{"formula": "CuAl3", "sg": "I4/mmm, #139", "xc": "DFT (PBEsol)", "calculated bandgap [eV]": 0.00}
{"formula": "TiW2CN2", "sg": "P-6m2, #187", "xc": "hybrid DFT (HSE06)", "calculated bandgap [eV]": 0.00}
{"formula": "antifluorite Li2Se", "xc": "GW (G₀W₀@PBEsol)", "calculated bandgap [eV]": 4.31}
{"formula": "rocksalt LiI", "xc": "GW (G₀W₀@LDA)", "calculated bandgap [eV]": 6.21, "expt.": "band gap 6.1 eV (NaCl structure)"}
{"formula": "AlSb", "sg": "F-43m", "xc": "PBE+D3", "calculated bandgap [eV]": 1.22, "expt.": "band gap 1.6 eV (zincblende, 0 K)"}
{"formula": "Ca2ZnP2", "sg": "I4/mmm, #139", "xc": "DFT (r2SCAN)", "calculated bandgap [eV]": 0.62}
{"formula": "NbWMo2", "sg": "Fm-3m, #225", "xc": "DFT (PBEsol)", "calculated bandgap [eV]": 0.00}
{"formula": "InAl2NAs2", "sg": "I-4m2", "case": "+1% biaxial strain in the (001) plane", "xc": "hybrid DFT (HSE06)", "calculated bandgap [eV]": 0.48}
{"formula": "fluorite-type AuGa2", "case": "+2.4% axial strain along [001] at fixed cross-section", "xc": "WC", "calculated bandgap [eV]": 0.00, "expt.": "unstrained AuGa2 (CaF2 type, Fm-3m): band gap 0 eV (a metal, no gap)"}
{"formula": "IrAgCu2", "sg": "P3m1", "xc": "DFT (PBEsol)", "calculated bandgap [eV]": 0.00}
{"formula": "B3P2Sb", "sg": "Imm2, #44", "xc": "DFT (r2SCAN)", "calculated bandgap [eV]": 0.69}
{"formula": "Ni3P", "sg": "P6322, #182", "xc": "DFT-LDA", "calculated bandgap [eV]": 0.00, "expt.": "Ni3P (I-4): band gap 0 eV (a metal, no gap)"}